Computed values

We ran r2SCAN+rVV10 on a Hf atom (in C3H8HfN; bonded to N, and to 3 O of the surface) of the adsorbed product of the step O-H* + (O)2Hf(NEtMe)2* → (O)3Hf(NEtMe)* + HNEtMe (earlier: Hf(NEtMe)4 binds at O-H and loses NEtMe as HNEtMe, then the grafted group loses NEtMe as HNEtMe to another O-H) on monoclinic HfO$_2$(-111) hydroxylated to 2.3 bridged and 2.3 terminal OH groups/nm² (0.76 nm⁻² coverage) (remark: the product may have lower forms) and found that its bond length Hf-N is 2.04 Å, its shortest bond length Hf-O (to the surface) is 1.89 Å, its longest bond length Hf-O (to the surface) is 2.04 Å and its height above the adsorbate-free surface's top heavy atom is 0.5 Å.